Computed values

* NiZrS2 (space group C2/m): r2SCAN+rVV10 formation energy per atom -1.3 eV per atom